First-principles data

Formula  Space group  Functional  Mean Bader basin volume (Nb) [Å³]  Mean Bader basin volume (Co) [Å³]  Mean Bader basin volume (Zn) [Å³]
Nb-Co-Zn compound Nb2Co3Zn  P63/mmc  DFT (r2SCAN)  15.1  12.8  12.8